{"compound": "monoclinic lanthanum borate (LaBO₃)", "space_group": "No. 15", "system": "(010) face", "method": "r²SCAN", "valence band maximum below the vacuum level [eV]": 6.00}
{"compound": "orthorhombic Cu1 Ga1 Te4 Zn2", "space_group": "No. 17", "system": "(210) face", "method": "r²SCAN", "valence band maximum below the vacuum level [eV]": 4.95}
{"compound": "rhombohedral Mg1 Mo6 O12", "space_group": "No. 148", "system": "(213̄1) face", "method": "r²SCAN", "valence band maximum below the vacuum level [eV]": 5.40}
{"compound": "monoclinic Ag2 Cd1 Se2 Si1 Te2", "space_group": "No. 5", "system": "(100) face", "method": "r²SCAN+rVV10", "valence band maximum below the vacuum level [eV]": 5.00}